Computed values

HSE06@PBE predicts that tetragonal LuSi2NbO8 [I-4m2] ((100) biaxial strain, ε = +1.2%) has a computed smallest direct gap of 5.073 eV.
HSE predicts that orthorhombic Ti2GeO6 [C222] (keeping the Ti2SnO6 lattice) has a computed smallest direct gap of 4.686 eV.
HSE06@PBE predicts that monoclinic ordered Sn0.125Si0.875C [Cm] (3 GPa) has a computed smallest direct gap of 2.607 eV.
r2SCAN0 predicts that orthorhombic GeTiO4 [Cmmm] has a computed smallest direct gap of 3.852 eV.
PBE0@PBE predicts that SiGe [C2/c] has a computed smallest direct gap of 1.854 eV.
GW (G0W0@PBEsol) gives cubic ordered Sn0.125Si0.875 [P-43m] a computed smallest direct gap of 0.618 eV.
HSE06@PBE predicts that trigonal ordered Ge0.0625Si0.9375 [P3m1] (+1.2% shear, axes [0001] and [11-20]) has a computed smallest direct gap of 1.561 eV.
DFT-LDA gives trigonal ordered Ge0.75Si0.25 [P3m1] (remark: doubtful: the gap is so narrow that the bands may be crossed or inverted) a computed smallest direct gap of 0.087 eV.